[r2SCAN] Zr2TiNiPd3As4 [Pm, no. 6]: mean Bader charge (Zr) = 1.69 e, mean Bader charge (Ti) = 1.44 e, mean Bader charge (Ni) = -0.14 e, mean Bader charge (Pd) = -0.45 e, mean Bader charge (As) = -0.83 e
[r2SCAN] Ti2MoB2 [P4/mbm]: mean interband ε2 from 800 to 2500 nm = 30
[r2SCAN+U+rVV10] K2LiTiBr6 [P2_1/c, no. 14]: quadrupole coupling size (Li) = 0.019 MHz, highest NQR line (Li) = 0.010 MHz, field gradient Vzz (Ti) = 8.44 ×10²¹ V/m², field gradient's asymmetry (Ti) = 0.15, quadrupole coupling size (Ti) = 50.4 MHz, highest NQR line (Ti) = 10.8 MHz
[r2SCAN] Sc2Ru3Ga3 [Pmmm, no. 47]: plasma frequency = 3.58 eV, rms Fermi velocity = 4.10 ×10⁵ m/s, resistivity times mean free path = 17.6 ×10⁻¹⁶ Ω m², lowest plasma frequency = 3.48 eV, highest plasma frequency = 3.70 eV, resistivity times mean free path along best axis = 15.7 ×10⁻¹⁶ Ω m²
[HSE06] Sr2Cu5F14 [C2/c, no. 15]: calculated band gap = 4.46 eV
[r2SCAN+rVV10] KYGeCl6 [P-31c]: hole mass (in the ab plane) = 16 m_e, hole mass (along c) = 27 m_e
[r2SCAN] PaC [Fm-3m]: colour CIELAB (L*) = 67, colour CIELAB (a*) = 1, colour CIELAB (b*) = 0.00, colour CIELAB (C*) = 1
[r2SCAN] Ag2ZnGa8 [C2/m, no. 12]: permittivity at 633 nm (ε1) = -20, permittivity at 633 nm (ε2) = 31